DFT results

Fe9GaGe2 (I4/mmm) | r2SCAN meta-GGA | net magnetic moment μ: 1.90 μB per atom
Rb2KHgInTeS3 (P21/c, monoclinic) | r2SCAN meta-GGA | net magnetic moment μ: 0.00 μB per atom
AgAuSc2O4 (R-3m) | r2SCAN meta-GGA | net magnetic moment μ: 0.00 μB per atom
VNi3 (Pmmn, orthorhombic) | r2SCAN meta-GGA | net magnetic moment μ: 0.00 μB per atom
Na2Li2ZnTeO6 (C2/m) | r2SCAN meta-GGA | net magnetic moment μ: 0.00 μB per atom
Ta3CrC4 (Pm-3m, cubic) | DFT (PBEsol) | net magnetic moment μ: 0.26 μB per atom
Y2Si2O7 (P-1, triclinic) | r2SCAN+rVV10 | net magnetic moment μ: 0.00 μB per atom
CeNi16Si7O32 (P-43m, cubic) | r2SCAN+U (remark: the magnetic order is undecided) | net magnetic moment μ: 0.00 μB per atom